DFT results

disordered RuO2 layer on Ru(0001), with 3.8 OH per nm² (a model of ruthenium's native oxide), reaction Ru(tmm)(CO)3 → Ru(tmm)(CO)2* + CO (Ru(tmm)(CO)3 = tricarbonyl(trimethylenemethane)ruthenium) at a full inhibitor layer of aniline (bound by aniline + OH* → C6H6N* + H2O; 3.8 per nm²), 1.57 nm² cell, gas at 10 Pa / transition-state theory on optB88-vdW//r2SCAN+rVV10 (remark: not checked against measurements; from a constrained structure, not a true saddle; its electronic state is in doubt; one patch of a glass that a learned potential made; with estimated vibrations) / log10 of the rate constant from the adsorbed state in s⁻¹ at 250 °C -26.1